Simulation summary

formula & symmetry & functional & remark & result & experiment \\
\hline
Y3Ga4Al4 & Immm & DFT (r2SCAN) & - & λ at the reflectance dip 740 nm; reflectance R(λ$_{dip}$) 56 % & - \\
ScHf2Si2 & P4/mbm & DFT (r2SCAN) & - & logarithmic volume derivative of the magnetic moment -0.31; B 131 GPa & - \\
RhCu5Al6 & Cmmm & DFT (r2SCAN) & - & number of electrons in occupied 4d states per Rh atom 8.6; mean energy of the filled rhodium 4d states measured from the Fermi level -3.61 eV; number of electrons in occupied 3d states per Cu atom 9.7; mean energy of the filled copper 3d states measured from the Fermi level -4.43 eV; number of electrons in occupied 3p states per Al atom 2.5; mean energy of the filled aluminum 3p states measured from the Fermi level -4.76 eV & - \\
AuP$_{2}$Sn & C2/m, no. 12 & DFT (r2SCAN) & - & cell volume per atom 21 Å3/atom & - \\
ullmannite-type IrSbSe & - & DFT (r2SCAN) & - & energy above the ground-state hull 0.0 meV/atom; cohesive energy of the solid 4.61 eV per atom; crystallographic density D$_{x}$ 10.8 g cm⁻³; formation energy E$_{f}$ calculated with spin–orbit coupling (SOC) -0.531 eV per atom & density 11.04 g/cm³ (pyrite type, 298 K, ordered, X-ray density) \\
TlAcSnCl6 & P42nm & r²SCAN+rVV10 & - & Sn–Cl nearest-neighbor distance 2.82 angstrom; Ac–Cl nearest-neighbor distance 2.88 angstrom; Tl–Cl nearest-neighbor distance 3.09 angstrom & - \\
Au$_{3}$GeLa$_{4}$ & Pmm2, no. 25 & DFT (r2SCAN) & - & Au–Ge nearest-neighbor distance 3.03 angstrom; closest Au–Au contact distance 3.04 angstrom; La–Ge nearest-neighbor distance 3.13 angstrom; La–Au nearest-neighbor distance 3.17 angstrom & - \\
Au$_{4}$La$_{3}$Ni$_{2}$ & C2/m, no. 12 & DFT (r2SCAN) & - & number of electrons in occupied 5d states per Au atom 9.6; mean energy of the filled gold 5d states measured from the Fermi level -4.95 eV & - \\
SrMgIn2I6 & R3 & r²SCAN+rVV10 & - & average QTAIM charge of Sr 1.54 e; average QTAIM charge of Mg 1.69 e; average QTAIM charge of In 0.66 e; average QTAIM charge of I -0.76 e & - \\
Ba$_{2}$InMg & Fm-3m, no. 225 & DFT (r2SCAN) & - & cell volume per atom 40 Å3/atom & - \\
Ti5Co4Zn & P4/mmm & DFT (r2SCAN) & metallic, and in good metals electrons carry most of the heat & ratio of bulk modulus to shear modulus 1.92; v$_{l}$ 6.25 km s⁻¹; shear wave velocity 3.47 km s⁻¹; average acoustic velocity 3.86 km s⁻¹; Debye temperature θ$_{D}$ 480 K; lower limit of lattice thermal conductivity 1.3 W/(m K) & - \\
PtY$_{5}$ & C2/m, no. 12 & DFT (r2SCAN) & - & total m$_{s}$ (with SOC) 1.12 μB per formula unit & - \\